Calculated properties

Calculations on HfMoP$_2$ [#44] with GGA-PBEsol yield a density of states within about 0.2 eV of the Fermi level of 0.201 states/eV per atom and a mean Fermi velocity of 2.996 10⁵ m/s.

Calculations on an atomically thin sheet of Hf$_2$ZrTiS$_8$ [#10] (thickness of 2 layers) with vdW-DF-C09 yield a hole mass (harmonic mean over directions) of 0.221 m_e.